Calculated properties

InGaZnO4 (amorphous, 6.9 surface OH per nm²), intact adsorbed HCOOH, 0.86 nm⁻² coverage by r²SCAN on r²SCAN+rVV10 geometries (remark: one small patch, and a learned potential made the glass; the surface is metastable, as it has a lower form) → vacuum level (VL) shift due to the adsorbate, referenced to the adsorbate-free surface -0.35 eV
amorphous SiO2 with 4.1 OH per nm², C atom (in a molecule with no bond to the surface; bonded to 3 H and C; 3.2 Å above the adsorbate-free surface's top heavy atom; one of 2 alike) of intact adsorbed GaEt3, coverage 0.69 per nm² by r²SCAN+rVV10 (remark: one small patch, and a learned potential made the glass; the surface is metastable, as it has a lower form) → d_C-H 1.09 Å, C–C bond length 1.53 Å
atomic H adsorbed on Ru(0001) precovered with 5.9 NH per nm², 1.02 nm² cell by rev-vdW-DF2 (remark: this method missed its lab check on clean surfaces) → reaction energy of formation from gaseous H2 -0.57 eV, shift in adsorption energy vs. the clean surface (positive if weaker) 0.05 eV